{"compound": "pristine molybdenum (110) substrate", "system": "surface Mo atom (bonded to 10 Mo, and to N of the adsorbate; 0.2 Å above the adsorbate-free surface's top heavy atom) beside intact adsorbed HfCp(NMe2)3, adsorbate coverage of 0.89 per nm²", "method": "r2SCAN+rVV10", "remark": "partly dissociated, with a bond stretched by over 18%", "minimum Mo–Mo bond length [Å]": 2.69, "longest Mo–Mo bond length [Å]": 3.21, "Mo–N bond length to the adsorbate [Å]": 2.23}